Computed values

Q: What does rev-vdW-DF2 give for Rh(111): RhO(acac)* -> RhO* + acac* (acac: acetylacetonate) (remark: DFT didn't follow the whole path)?
A: The d(Rh–O) at the transition state for the bond being cleaved is 2.91 Å, the rigid-slab imaginary frequency at the first-order saddle point, given as a positive number is 59 cm-1, the net Bader charge of the adsorbate at the transition state is -0.95 e and the zero-point vibrational energy correction to the forward reaction barrier is -0.06 eV.

Task: estimate the HSE06 ΔSCF on r2SCAN+rVV10 geometries result for a Hf atom (in Cl3Hf; bonded to 3 Cl, and to 2 O of the surface) of the adsorbed product of the step HfCl4 → HfCl3* + Cl* on bare (-111) surface of monoclinic ZrO2 (coverage 0.75 × 10¹⁴ cm⁻²) (remark: its lab check passed, but had no case like this; its calibration, in a metal, may not carry over; the product may have lower forms; less sure for a transition metal in a compound).
Answer: Hf 4f7/2 BE (vs. E_vac of the adsorbate-free surface, one-point calibration to experiment) 22.15 eV

Task: estimate the transition-state theory on rev-vdW-DF2//r2SCAN+rVV10 result for tricarbonyl(trimethylenemethane)ruthenium adsorbed on a full inhibitor layer of butylamine (bound by BuNH2 → C4H10N* + ½ H2; 2.5 per nm²) on pristine Ru(0001) (simulation cell cross-section 1.57 nm²) (remark: not checked against measurements; it binds more strongly between the inhibitors; with estimated vibrations).
Answer: log10 of the rate constant for non-dissociative desorption in s⁻¹ at 150 °C 12.6

Q: What does ωB97X-D3(BJ) give for gaseous NEt2⁺ (singlet, rearranged, cation of: diethylaminyl radical)?
A: The Hirshfeld charge on N is 0.01 e.